We ran DFT (r2SCAN) on Ti2CN (space group I41/amd) (remark: 100% if the elements aren't told apart) and found that its Wulff area fraction of the main facet family is 67 %.

We ran rev-vdW-DF2 on the thallium calcium telluride Tl2CaTe2 (space group R-3m, #166) and found that its magnetic moment per atom is 0.00 Bohr magnetons per atom.

When the K-Pt-In compound K2Pt2In (space group P-3m1, #164) is calculated with r²SCAN+rVV10, the atomic volume is 36.5 Å3/atom.

When BaPdS2 (space group Cmcm) is calculated with HSE06 with spin-orbit coupling, the HSE06 direct–fundamental gap difference including SOC is 0.00 eV and the HSE06 energy gap without minus with spin-orbit interaction is 0.01 eV.

We ran RPBE on the (0001) surface of Ni3Ga2GeSi3 (space group P3m1) (remark: on the Si side of (0001), next to Ni) and found that its dissociative adsorption barrier of gas-phase H2 (RPBE) is 0.97 eV and its ETS for H2 dissociation in RPBE is 0.97 eV.

We ran r²SCAN+rVV10 on pyrite-type CdSe2 (space group Pa-3) and found that its calculated VBM–CBM gap is 1.01 eV.

We ran DFT (r2SCAN) on the tantalum niobium carbide TaNbC (space group P3m1, #156) and found that its ΔEf is -0.64 eV atom⁻¹.

When the scandium rhodium selenide ScRhSe (space group F-43m, #216) is calculated with DFT (r2SCAN), the shear modulus G is 39 GPa and the Young's modulus of elasticity is 107 GPa.

When AlN (space group F-43m) is calculated with DFT (r2SCAN), the ΔEf is -1.62 eV atom⁻¹. In experiments on AlN (P63mc), the formation enthalpy is -75 kcal/mol, or -1.63 eV/atom (298 K).

We ran DFT (r2SCAN) on the lithium manganese tantalum oxide LiMnTa2O6 (space group R3, #146) and found that its bulk modulus B0 is 161 GPa.

We ran r²SCAN+rVV10 on Nb2VAl (space group Fm-3m) and found that its magnetic moment per atom is 0.00 Bohr magnetons per atom.

We ran r²SCAN+rVV10 on AlV2Se4 (space group P21/m) and found that its interlayer slip barrier per unit area is 1.15 meV/Å^2 and its energy barrier for interlayer sliding at the more resistant gap if two exist is 1.15 meV/Å^2.

When the lead dysprosium copper selenide PbDyCuSe3 (space group Pnma, #62) is calculated with DFT (r2SCAN), the shear modulus G is 26 GPa and the Young's modulus of elasticity is 67 GPa.

When the Co-Al compound CoAl4 (space group Cmmm, #65) is calculated with DFT (r2SCAN), the vF (rms) is 7.83 10⁵ m/s, the plasma frequency for light polarized along a is 5.84 eV, the ωp,b is 3.62 eV and the c-axis plasma frequency is 4.31 eV.

When Y6Al2O (space group Fm-3m) is calculated with DFT (r2SCAN), the atomic volume is 24.3 Å3/atom.

We ran DFT (r2SCAN) on the Sc-Pt-Ga compound ScPt5Ga2 (space group P4/mmm, #123) and found that its shear modulus G is 59 GPa and its Young's modulus of elasticity is 163 GPa.

We ran r²SCAN+rVV10 on Ga3BN4 (space group Cm, #8) and found that its atomic volume is 9.9 Å3/atom.

We ran DFT (r2SCAN) on H in an interstitial position in magnesium hafnium arsenide MgHfAs2 (space group Pnnm, #58) and found that its binding energy of a single interstitial H atom is -0.94 eV, its relaxation volume Ω_rel of an interstitial hydrogen atom is 1.5 Å3 and its net spin moment change of the simulation cell after inserting one hydrogen atom is 0.00 Bohr magnetons.

We ran DFT (r2SCAN) on a (20-21)-oriented surface of Sc-Pd compound ScPd3 (space group P6_3/mmc, #194) and found that its work function is 4.29 eV.

We ran G0W0@r²SCAN on BaBON (space group R3c, #161) and found that its calculated G0W0 band gap is 4.81 eV.

We ran hybrid DFT (HSE06) on SrAs2O4 (space group P2_1/c, #14) and found that its magnetic moment per atom is 0.00 Bohr magnetons per atom.

When the Mn-Ni compound Mn3Ni5 (space group Cmmm, #65) is calculated with DFT (r2SCAN), the magnetic moment per atom is 0.74 Bohr magnetons per atom.

When the (102) surface of UTaC2 (space group Pnma) is calculated with DFT (r2SCAN), the work function is 3.01 eV.

We ran DFT (r2SCAN) on a (151)-oriented surface of Pd-Ag-Al compound Pd5Ag4Al (space group Cmmm, #65) and found that its surface energy per unit area is 1.23 J m-2.

When CsGdOs4Si2As2 (space group P4/mmm) is calculated with DFT (r2SCAN), the ⟨γ⟩_Wulff is 0.72 J m-2, the Wulff area fraction of the main facet family is 67 %, the flatness of the equilibrium crystal shape is 4.42, the elongation of the equilibrium morphology is 1, the Wulff shape sphericity Ψ is 0.66 and the formation energy of a 5-nanometer particle is -0.322 eV atom⁻¹.

We ran HSEsol on Cs17Pr18AuS36 (space group P3m1) and found that its atomic volume is 30.8 Å3/atom.

When the magnesium cadmium beryllium sulfide MgCd2BeS4 (space group C222_1, #20) is calculated with hybrid DFT (HSE06), the ΔEf is -1.02 eV atom⁻¹.

When the barium iron oxide Ba3Fe2O7 (space group I4/mmm, #139) is calculated with r²SCAN+U (remark: the magnetic order is undecided), the largest atom-resolved magnetic moment is 3.53 Bohr magnetons, the Js is 0.56 T, the spin polarization ratio at the Fermi energy (absolute value) is 100 % and the FM stabilisation energy against the most favourable competing order is 1 meV per magnetic atom.

We ran DFT (r2SCAN) on TcSn16Zr6CeO48 (space group C2/m, #12) and found that its atomic volume is 12.3 Å3/atom.

We ran r²SCAN+rVV10 on the (011) surface of VO(NO3)3 (space group P21/c) and found that its surface energy per unit area is 0.13 J m-2.

When a (10-12)-oriented surface of thorium ruthenium indium hydride ThRuInH2 (space group P6_3/mmc, #194) is calculated with DFT-PBEsol, the surface energy per unit area is 1.09 J m-2.

We ran DFT (r2SCAN) on a neutral Fe-site vacancy in Fe-Ni-Al compound Fe4Ni5Al10 (space group I4/m, #87) (Fe-rich) and found that its energy of formation is 0.16 eV.